When the reaction O-[C3H9Si]* + Ir(acac)3 → O-Ir(acac)2* + [C3H9Si]acac (Ir(acac)3 = tris(acetylacetonato)iridium) at a full inhibitor layer of (dimethylamino)trimethylsilane (bound by SiMe3(NMe2) + H* → SiC3H9* + C2H7N; 2.8 per nm²), less one molecule per cell, on amorphous SiO₂ surface with an OH density of 4.1 nm⁻² (slab cell with a surface area of 1.45 nm²) is calculated with ωB97M-V//r2SCAN+rVV10 (remark: not checked against measurements; a higher saddle may lie on the way; one patch of a glass that a learned potential made; the slab has a lower form), the apparent activation energy relative to the separated reactants is 1.82 eV and the energy barrier with respect to the adsorbed state is 2.75 eV. We ran rev-vdW-DF2//r2SCAN+rVV10 on the reaction [C2H3O2]* + MoCl5 → Cl* + [C2H3O2]MoCl4 at a full inhibitor layer of acetic acid (bound by AcOH + NH2* → C2H3O2* + NH3; 4.3 per nm²) on amorphous Si₃N₄ surface with 4.3 NH₂ nm⁻² and 4.3 NH nm⁻² (slab cell with a surface area of 1.16 nm²) (remark: not checked against measurements; an unconfirmed saddle; its edge-sharing tetrahedra may be unusually reactive; one patch of a glass that a learned potential made; the slab has a lower form) and found that its apparent activation energy relative to the separated reactants is 1.20 eV and its energy barrier with respect to the adsorbed state is 1.92 eV.